Calculated properties

Formula & Space group & Functional & Result \\
\hline
monoclinic TiAsTe$_4$ & C2/m & r2SCAN+rVV10 & elastic constant C$_{11}$ 50.8 GPa; elastic constant C$_{12}$ 22.5 GPa; elastic constant C$_{13}$ 31.7 GPa; elastic constant C$_{22}$ 72.8 GPa; elastic constant C$_{23}$ 25.2 GPa; elastic constant C$_{33}$ 65.8 GPa \\
orthorhombic La$_2$CoC$_4$ & Ibam & DFT-r2SCAN & elastic constant C$_{44}$ 34.9 GPa; elastic constant C$_{55}$ 45.1 GPa; elastic constant C$_{66}$ 35.6 GPa \\
Mg4Pd2In3 & C2/m & DFT-r2SCAN & elastic constant C$_{46}$ -12.3 GPa \\
orthorhombic ordered BaTe$_{0.2}$Se$_{0.8}$ & Immm & r2SCAN+rVV10 & elastic constant C$_{11}$ 67.2 GPa; elastic constant C$_{12}$ 12.2 GPa; elastic constant C$_{13}$ 36.6 GPa; elastic constant C$_{22}$ 90.2 GPa; elastic constant C$_{23}$ 12.1 GPa; elastic constant C$_{33}$ 67.1 GPa \\
monoclinic KSb & P2$_1$/c & r2SCAN+rVV10 & elastic constant C$_{44}$ 8.4 GPa; elastic constant C$_{55}$ 9.3 GPa; elastic constant C$_{66}$ 5.5 GPa; elastic constant C$_{15}$ 5.3 GPa; elastic constant C$_{25}$ -2.4 GPa; elastic constant C$_{35}$ -5.1 GPa \\
double perovskite lanthanum nickel manganese oxide & P2$_1$/c & r2SCAN+U & elastic constant C$_{44}$ 71.1 GPa; elastic constant C$_{55}$ 88.7 GPa; elastic constant C$_{66}$ 87.2 GPa; elastic constant C$_{15}$ -3.5 GPa; elastic constant C$_{25}$ 3.7 GPa; elastic constant C$_{35}$ -2.0 GPa \\
SrPdIrO6 & P-31c & DFT-r2SCAN & elastic constant C$_{11}$ 199 GPa; elastic constant C$_{12}$ 105 GPa; elastic constant C$_{13}$ 68.3 GPa; elastic constant C$_{33}$ 108 GPa; elastic constant C$_{44}$ 42.1 GPa; elastic constant C$_{15}$ 13.0 GPa \\
Dy2CoGe2 & C2/m & DFT-r2SCAN & elastic constant C$_{46}$ 2.2 GPa \\
triclinic BaSr$_2$Ge$_3$S$_9$ & P$\bar{1}$ & r2SCAN+rVV10 & elastic constant C$_{11}$ 50.0 GPa; elastic constant C$_{12}$ 13.1 GPa; elastic constant C$_{13}$ 14.9 GPa; elastic constant C$_{22}$ 65.5 GPa; elastic constant C$_{23}$ 18.0 GPa; elastic constant C$_{33}$ 66.4 GPa \\
tetragonal K$_3$TlBr$_4$ & I4/mmm & r2SCAN+rVV10 & elastic constant C$_{11}$ 46.8 GPa; elastic constant C$_{12}$ 4.7 GPa; elastic constant C$_{13}$ 4.8 GPa; elastic constant C$_{33}$ 46.7 GPa; elastic constant C$_{44}$ 4.1 GPa; elastic constant C$_{66}$ 4.2 GPa \\
TaRhGe & Pnma & DFT-r2SCAN & elastic constant C$_{44}$ 101 GPa; elastic constant C$_{55}$ 112 GPa; elastic constant C$_{66}$ 137 GPa \\
half-Heusler ErAuSn & - & DFT-r2SCAN & elastic constant C$_{11}$ 149 GPa; elastic constant C$_{12}$ 66.0 GPa; elastic constant C$_{44}$ 54.6 GPa \\